First-principles data

P63/mmc InSe(0001) on C2/c CaAl4O7(100) by r2SCAN+rVV10 with HSE06 band edges => valence offset (film less substrate) 1.40 eV, conduction offset (film less substrate) -3.35 eV
ZnTe(110)/InAs(110) by r2SCAN+rVV10 => valence offset (film less substrate) -0.01 eV